DFT results

BiTlAg2Cl6 (R3), under biaxial strain of +3% in the (0001) plane
functional: DFT-r2SCAN
mean atomic volume: 28.7 Å³ per atom

GaAuYMg (F-43m)
functional: DFT-HSE06
mean atomic volume: 20.5 Å³ per atom

Rb2Cs2OBr2 (I4/mmm)
functional: SevenNet-0 (machine-learned potential)
mean atomic volume: 40.5 Å³ per atom

Pb2HfGeO8 (Pmmm)
functional: r2SCAN+rVV10
mean atomic volume: 12.4 Å³ per atom

In3Al3As2Sb4 (P3m1)
functional: DFT-PBEsol
mean atomic volume: 29.7 Å³ per atom

Al5Zn (P-6m2)
functional: LAK
mean atomic volume: 15.8 Å³ per atom

Ti2PdN (P63/mmc)
functional: DFT-PBEsol
mean atomic volume: 12.4 Å³ per atom

SnPbSi4C2Ge4 (Cm)
functional: DFT-r2SCAN
mean atomic volume: 19.9 Å³ per atom

AuIn3Sb2Te2 (P-4m2)
functional: optB86b-vdW
mean atomic volume: 34.6 Å³ per atom

Mg2S3O (P2_1)
functional: DFT-r2SCAN
mean atomic volume: 16.4 Å³ per atom

Al3ScN4 (P3m1)
functional: vdW-DF2
mean atomic volume: 11.9 Å³ per atom

Al2In4P3As3 (P3m1), pressurized to 4 GPa
functional: DFT (LDA)
mean atomic volume: 23.1 Å³ per atom

TiRhSi (P63/mmc)
functional: DFT-PBEsol
mean atomic volume: 13.7 Å³ per atom

Sb2AsBi9 (P1)
functional: rev-vdW-DF2
mean atomic volume: 34.0 Å³ per atom

PtTa5 (C2/m)
functional: EAM (force field)
mean atomic volume: 17.8 Å³ per atom

PbCO2Cl (C2/m), under biaxial strain of +1% in the (010) plane
functional: DFT-r2SCAN
mean atomic volume: 16.8 Å³ per atom

CuMoTi2 (Fm-3m)
functional: PET-OMat-S (machine-learned potential)
mean atomic volume: 15.1 Å³ per atom

SnAgY (P-6m2)
functional: DFT-r2SCAN
mean atomic volume: 23.8 Å³ per atom

GaAg3 (Pm-3m)
functional: DFT-r2SCAN
mean atomic volume: 16.9 Å³ per atom

ZrHfH4 (P4/mmm)
functional: DFT-r2SCAN
mean atomic volume: 8.9 Å³ per atom

Pb2MgI6 (C2/m)
functional: r2SCAN+rVV10
mean atomic volume: 40.2 Å³ per atom

Ca2PF (Pmmn)
functional: DFT-PBEsol
mean atomic volume: 20.7 Å³ per atom

Ag2InAu2Sb (P-4m2)
functional: PET-OMAD-S (machine-learned potential)
mean atomic volume: 21.8 Å³ per atom

CdNi4Sc (F-43m)
functional: SevenNet-0 (machine-learned potential)
mean atomic volume: 13.6 Å³ per atom